DFT results

Task: estimate the HSE06 on r²SCAN geometries result for an O atom (bonded to 1 In, 2 Ga and 1 Zn; 2.78 Å from the defect) at interstitial H (charge +1; as a hydroxyl; nearest metals Ga at 2.4 Å, Ga at 2.6 Å, In at 2.7 Å, In at 2.8 Å and Ga at 2.9 Å) in amorphous InGaZnO4 (cooled at 270 K/ps) (remark: such values missed their lab check; a learned potential made the glass).
Answer: ¹⁷O quadrupole coupling constant (C_Q) 2.80 MHz

Q: What does LAK on r²SCAN geometries give for an O atom (bonded to 2 In and 2 Zn; 3.98 Å from the defect) at an O vacancy (charge +2; the missing O was bonded to 4 In; nearest metals In at 2.2 Å, In at 2.5 Å, In at 2.6 Å, In at 2.6 Å and Zn at 2.9 Å) in indium zinc oxide (amorphous, 1 In per 3 Zn) (remark: such values missed their lab check; a learned potential made the glass)?
A: The ¹⁷O quadrupole coupling constant (C_Q) is 2.84 MHz.

Q: What does r²SCAN give for an O atom (bonded to 4 In; 2.92 Å from the defect) at interstitial H (charge -1; as H on metal; nearest metals In at 2.0 Å, In at 2.0 Å, In at 2.7 Å, In at 3.1 Å and In at 3.2 Å) in indium zinc oxide (amorphous, 5 In per 1 Zn) (remark: such values missed their lab check; a learned potential made the glass; usually not the lowest form at this charge; includes a lasting rearrangement of the glass)?
A: The ¹⁷O quadrupole coupling constant (C_Q) is 2.79 MHz and the ηQ is 0.58.

Task: estimate the r²SCAN result for an O atom (bonded to 3 Zn; to 4 Zn without the defect; 3.42 Å from the defect) at interstitial H (charge -1; as H on metal; nearest metals Zn at 1.7 Å, Zn at 1.9 Å, In at 2.5 Å, Zn at 2.6 Å and Zn at 2.7 Å) in amorphous In-Zn oxide (In:Zn = 1:5) (remark: such values missed their lab check; a learned potential made the glass; usually not the lowest form at this charge; the sign means little, as η is near 1).
Answer: ¹⁷O quadrupole coupling constant (C_Q) 3.47 MHz and ηQ 0.90